First-principles data

At the r²SCAN with HSE06 band edges level, K2LiGaF6 (space group Fm-3m) (remark: only lower bounds) shows a p-type Fermi-level pinning energy relative to the valence band maximum of 0.35 eV and an n-type doping limit below the CBM of 1.95 eV.
According to r²SCAN with HSE06 band edges, AgIr(SO4)2 (space group C2/m) (remark: only lower bounds) has a p-type Fermi-level pinning energy relative to the valence band maximum of -0.58 eV.
According to r²SCAN with HSE06 band edges, trigonal Y2ScN3 (space group P-3m1, No. 164) has a p-type Fermi-level pinning energy relative to the valence band maximum of 0.05 eV and an n-type doping limit below the CBM of -2.41 eV.
According to r²SCAN with HSE06 band edges, HgBeS2 (space group Pna21) has a p-type Fermi-level pinning energy relative to the valence band maximum of 0.11 eV and an n-type doping limit below the CBM of 0.50 eV.
According to r²SCAN+rVV10 with HSE06 band edges, orthorhombic La2MgZnTe5 (space group Cmc21, No. 36) has a p-type Fermi-level pinning energy relative to the valence band maximum of 0.11 eV and an n-type doping limit below the CBM of -0.01 eV.
At the r²SCAN+rVV10 with HSE06 band edges level, monoclinic GaSe (space group C2/m, No. 12) shows a p-type Fermi-level pinning energy relative to the valence band maximum of -0.41 eV and an n-type doping limit below the CBM of -0.07 eV.
At the r²SCAN with HSE06 band edges level, tetragonal FeGa3 (space group P42/mnm, No. 136) shows a p-type Fermi-level pinning energy relative to the valence band maximum of -0.11 eV and an n-type doping limit below the CBM of -0.46 eV.
According to r²SCAN with HSE06 band edges, thortveitite-type In2Si2O7 has a p-type Fermi-level pinning energy relative to the valence band maximum of 1.49 eV and an n-type doping limit below the CBM of -0.72 eV.
According to r²SCAN+rVV10 with HSE06 band edges, black phosphorus (P) has a p-type Fermi-level pinning energy relative to the valence band maximum of -1.47 eV and an n-type doping limit below the CBM of -0.95 eV.
According to r²SCAN with HSE06 band edges, rhombohedral alite (Ca3SiO5) (remark: only lower bounds; The perfect crystal gains by a distortion that a defect or a carrier set off in another calculation, so it is probably unstable at 0 K, and these numbers are for the undistorted form) has a p-type Fermi-level pinning energy relative to the valence band maximum of 0.73 eV and an n-type doping limit below the CBM of 0.33 eV.
According to r²SCAN with HSE06 band edges, trigonal BaCu2SnS4 (space group P3121, No. 152) has a p-type Fermi-level pinning energy relative to the valence band maximum of -0.08 eV and an n-type doping limit below the CBM of 0.33 eV.
According to r²SCAN with HSE06 band edges, chalcopyrite ZnSnN2 (space group I-42d, No. 122) has a p-type Fermi-level pinning energy relative to the valence band maximum of 0.91 eV and an n-type doping limit below the CBM of -1.12 eV.
According to r²SCAN+rVV10 with HSE06 band edges, monoclinic SiSe2 (space group P21/c, No. 14) (remark: only lower bounds) has a p-type Fermi-level pinning energy relative to the valence band maximum of -0.57 eV and an n-type doping limit below the CBM of -0.32 eV.
At the r²SCAN with HSE06 band edges level, Sr2ZnPdO5 (space group Cmc21) (remark: only lower bounds) shows a p-type Fermi-level pinning energy relative to the valence band maximum of 0.72 eV and an n-type doping limit below the CBM of 0.07 eV.
According to r²SCAN with HSE06 band edges, orthorhombic MgCd2S3 (space group Imm2, No. 44) has a p-type Fermi-level pinning energy relative to the valence band maximum of 0.20 eV and an n-type doping limit below the CBM of -0.61 eV.
According to r²SCAN+rVV10 with HSE06 band edges, β-GeS2 (remark: only lower bounds) has a p-type Fermi-level pinning energy relative to the valence band maximum of 0.23 eV and an n-type doping limit below the CBM of -0.07 eV.
At the r²SCAN with HSE06 band edges level, Ag2ZnIn2S5 (space group Cm) shows a p-type Fermi-level pinning energy relative to the valence band maximum of 0.13 eV and an n-type doping limit below the CBM of 0.13 eV.
At the r²SCAN with HSE06 band edges level, marcasite-type FeP2 shows a p-type Fermi-level pinning energy relative to the valence band maximum of 0.01 eV and an n-type doping limit below the CBM of -0.86 eV.
At the r²SCAN with HSE06 band edges level, monoclinic RbIn5S8 (space group C2/m, No. 12) shows a p-type Fermi-level pinning energy relative to the valence band maximum of 0.74 eV and an n-type doping limit below the CBM of 0.32 eV.
According to r²SCAN with HSE06 band edges, tetragonal ZnBeGe2N4 (space group I-4, No. 82) has a p-type Fermi-level pinning energy relative to the valence band maximum of 1.40 eV and an n-type doping limit below the CBM of 0.71 eV.
According to r²SCAN with HSE06 band edges, cubic Cd3BeS4 (space group P-43m, No. 215) has a p-type Fermi-level pinning energy relative to the valence band maximum of 0.19 eV.
At the r²SCAN+rVV10 with HSE06 band edges level, cubic ordered Mg0.75Hg0.25Se (space group P-43m, No. 215) shows a p-type Fermi-level pinning energy relative to the valence band maximum of 0.34 eV and an n-type doping limit below the CBM of -0.17 eV.
According to r²SCAN with HSE06 band edges, monoclinic Rb2Bi2(SeO3)3F2 (space group Cm, No. 8) has a p-type Fermi-level pinning energy relative to the valence band maximum of 1.16 eV.
According to r²SCAN with HSE06 band edges, B1 KH has a p-type Fermi-level pinning energy relative to the valence band maximum of 2.25 eV and an n-type doping limit below the CBM of 0.26 eV.
At the r²SCAN with HSE06 band edges level, normal spinel Mg2TiO4 (remark: only lower bounds) shows a p-type Fermi-level pinning energy relative to the valence band maximum of 1.95 eV and an n-type doping limit below the CBM of 0.54 eV.
At the r²SCAN with HSE06 band edges level, orthorhombic Ca3VN3 (space group Cmcm, No. 63) shows a p-type Fermi-level pinning energy relative to the valence band maximum of -0.15 eV and an n-type doping limit below the CBM of -0.54 eV.
According to r²SCAN with HSE06 band edges, orthorhombic Ag2ZnSiS4 (space group Pmn21, No. 31) has a p-type Fermi-level pinning energy relative to the valence band maximum of 0.02 eV and an n-type doping limit below the CBM of 1.31 eV.
At the r²SCAN+rVV10 with HSE06 band edges level, rhombohedral ZnInAsTe (space group R3m, No. 160) shows a p-type Fermi-level pinning energy relative to the valence band maximum of 0.06 eV and an n-type doping limit below the CBM of -0.11 eV.
According to r²SCAN with HSE06 band edges, Zn5Se4S (space group R3m) has a p-type Fermi-level pinning energy relative to the valence band maximum of -0.50 eV and an n-type doping limit below the CBM of -0.10 eV.
At the r²SCAN with HSE06 band edges level, orthorhombic Na2Se3 (space group Pnma, No. 62) shows a p-type Fermi-level pinning energy relative to the valence band maximum of -0.52 eV.
At the r²SCAN+rVV10 with HSE06 band edges level, triclinic CuTiPSe5 (space group P-1, No. 2) shows a p-type Fermi-level pinning energy relative to the valence band maximum of -0.30 eV and an n-type doping limit below the CBM of -0.23 eV.
At the r²SCAN+rVV10 with HSE06 band edges level, triclinic Ba2YAlSe5 (space group P-1, No. 2) shows a p-type Fermi-level pinning energy relative to the valence band maximum of -0.03 eV and an n-type doping limit below the CBM of -0.36 eV.